[LDA] rhombohedral CdSiCTe(11-20) (R3m), 3.9 Å thick film (remark: doubtful: it includes the strain energy of another functional's geometry): E_surf = 0.5 J/m2